[r2SCAN] CeIr2B in I41/amd, (001) surface: work function = 4.10 eV
[r2SCAN+rVV10] Ca1 Ga1 N1 in P4/nmm, no. 129: bulk modulus = 87 GPa
[r2SCAN+rVV10] Nb1 Pd2 Te3 in P2_1/m, no. 11: bulk modulus = 38 GPa
[r2SCAN] W5N6 in P63/mcm, interstitial N: binding energy of one added N atom = -2.53 eV, volume that one added N atom takes up = 10.1 Å³, change of the cell's net moment with one N atom added = 0.00 μB
[r2SCAN+U] Lu1 O4 W1 in Cmmm, no. 65: volume = 12.6 Å³ per atom
[r2SCAN] AgPSe in Pnma, (211) surface: work function = 5.27 eV
[r2SCAN+rVV10] Mg1 Se3 Zn2 in Cc, no. 9: volume = 23.6 Å³ per atom
[r2SCAN+rVV10] HgNi2Se3 in P-3m1 (remark: with most of the surface rearranged): mean surface energy of the equilibrium shape = 0.732 J/m², share of the equilibrium shape on its main form of face = 35 %, flatness of the equilibrium shape = 1.88, elongation of the equilibrium shape = 1, sphericity of the equilibrium shape = 0.88, formation energy of a 5 nm particle = -0.236 eV per atom
[r2SCAN] Au3 Dy2 Ga5 (100) in Cmc2_1, no. 36: surface energy = 1.20 J/m²
[r2SCAN+rVV10] Ba1 Hg1 S2 in Pmc2_1, no. 26: density = 6.01 g/cm³, energy above competing phases = -24 meV/atom, cohesive energy = 3.68 eV/atom [measured: density = 5.92 g/cm³ (measured density)]
[r2SCAN+rVV10] Ca1 In2 Te4 in I-4, no. 82: volume = 36.3 Å³ per atom
[HSE06] Ge2 O6 Zr1 in C2/c, no. 15: calculated band gap = 5.98 eV